First-principles data

According to r²SCAN, a tin-on-antimony substitution (site 2 of 3) in Ba2YPd3Sb4 (C222) (on 1 of 12 sublattice sites) has an a of 6.692 Å, a unit cell dimension b of 6.699 Å, a lattice constant c of 11.88 Å, an average distance from the impurity site to the 4 nearest atoms of 2.720 Å and a relative variation of the volume per atom of -0.138 %.

Measurements on undoped Ca2SnO4 (Pbam) find a band gap of 5.05 eV. According to DD-RSH-CAM, a scandium-on-tin substitution in Ca2SnO4 (Pbam) (on 1 of 4 sublattice sites) has a calculated largest spacing between adjacent energy levels near the Fermi level of 3.689 eV, a calculated gap between the highest occupied and lowest unoccupied levels of 1.991 eV, a total spin moment per cell of 1 μ_B and a maximum local spin moment of 0.464 μ_B.

According to r²SCAN, PtCuAl6 (Pmmm) (remark: doubtful) has an average DOS within approximately ±0.4 eV of the Fermi level of 0.345 states/eV per atom.

At the GGA-PBEsol level, ordered MnPt5As0.5P0.5 (I4/mmm) shows an E_Hill of 218.2 GPa, a highest zone-center phonon frequency of the computed cell of 318.8 cm^-1, a Poisson's ratio (Hill) of 0.344, a polycrystalline longitudinal sound velocity of 4.484 km/s, an isotropic aggregate V_S of 2.188 km/s and a Θ_D (elastic) of 295.7 K.

At the MS-B86bl level, Cd3Y3PtCu2 (P-62m) shows an atomic volume of 21.4 Å³/atom.

At the HSE06 level, the (11-20) face of TaMoSi2C4 (P3m1) (7.8 Å thick film) (remark: doubtful: it includes the strain energy of another functional's geometry) shows a specific surface energy of 2.09 J/m^2.

According to PET-OMat-S (machine-learned potential), the (100) face of CaHf2Ir2 (I4/mmm) (6.6 Å thick film) has a specific surface energy of 1.40 J/m^2.

According to r²SCAN, the (110) face of MgCo5Ga4 (P4/mmm) (8.1 Å thick film) (remark: doubtful) has a nearest-neighbor distance averaged over all atoms of 2.453 Å, a slab thickness between the outermost nuclei of 6.972 Å and a minimum nearest-neighbour distance of 2.390 Å.

According to r2SCAN+rVV10, a neutral strontium vacancy defect (site 1 of 2) in Sr3Fe2SnO9 (P-3) (45 atoms per supercell) has an average DOS within approximately ±0.4 eV of the Fermi level of 0.174 states/eV per atom, a DOS spin polarization near E_F of 39.30 %, a total spin moment per cell of 22 μ_B and a maximum local spin moment of 3.100 μ_B.

At the r²SCAN level, a palladium-on-silver substitution in Ba3SrAg (Pm-3m) (14.3% Pd doping) shows an average DOS within approximately ±0.4 eV of the Fermi level of 1.170 states/eV per atom.

At the r2SCAN-L level, Ta3Ru (Pm-3n) shows an average DOS within approximately ±0.4 eV of the Fermi level of 0.626 states/eV per atom.

At the HSE06 level, ordered Ba0.5Sr0.5AgSbSe3 (Pm) shows a m_e* of 0.26 m_0.

At the r2SCAN+D3(BJ) level, a neutral molybdenum vacancy defect (site 1 of 3) in NbMo3S4Se4 (Pmm2) (24 atoms per supercell) shows an average DOS within approximately ±0.4 eV of the Fermi level of 0.610 states/eV per atom.

At the GGA-PBEsol level, the (100) face of BaNi2SnSb (P4/nmm) (4.5 Å thick film) shows an average DOS within approximately ±0.2 eV of the Fermi level of 0.881 states/eV per atom.

At the optB88-vdW level, a tin-on-indium substitution in Nb3In (P4/mmm) (on 1 of 8 sublattice sites) (remark: doubtful: it includes the strain energy of another functional's geometry) shows a substitution energy E_sub of 0.02 eV.

At the LC-ωPBE level, Zn4STe3 (Cm) shows a 589 nm reflectivity of 13.59 %, a n(589 nm) of 2.168, a k at 589 nm of 0.000, a n(193 nm) of 2.729 and a k at 193 nm of 0.083.

According to GGA-PBEsol, U2O2Cl5 (Cmmm) has an atomic volume of 25.8 Å³/atom.

According to GGA-PBEsol, Pt3Pd2 (I4/mmm) has an average DOS within approximately ±0.2 eV of the Fermi level of 1.863 states/eV per atom, an isotropic shear modulus μ (Hill approximation) of 66.65 GPa, an E_Hill of 183.9 GPa, an elastic tensor component C11 of 368.5 GPa, an elastic tensor component C12 of 179.9 GPa and an elastic tensor component C13 of 222.4 GPa.

According to mBJ, Cu2CdGeSe2S2 (Fmm2) has an absorption edge at α = 10 μm⁻¹ of 1.744 eV, a 589 nm reflectivity of 25.95 %, a n(589 nm) of 2.803, a k at 589 nm of 0.823, a n(193 nm) of 2.349 and a k at 193 nm of 1.516.

According to rVV10, an ultrathin sheet of TaPtSe3Te (Cm) (2-layer-thick film) has an average DOS within approximately ±0.2 eV of the Fermi level of 0.611 states/eV per atom.

At the BLYP level, PdCu6 (P4/mmm) shows an average DOS within approximately ±0.4 eV of the Fermi level of 0.284 states/eV per atom.

According to LDA, Pt3CuAl6 (P3m1) has an average DOS within approximately ±0.4 eV of the Fermi level of 0.186 states/eV per atom.

At the GGA-PBEsol level, Hf6MnZn5 (Immm) shows a lowest optical-branch frequency at the BZ center (negative for an imaginary mode) of 50.59 cm^-1.

According to r2SCAN+SOC, a neutral Si vacancy (next to 4 Ir and 5 Ni) in IrNi3Si2 (Pmc21) (24-atom cell, from the pure elements) (remark: doubtful: it includes the strain energy of another functional's geometry) has a ΔE_f of 3.02 eV.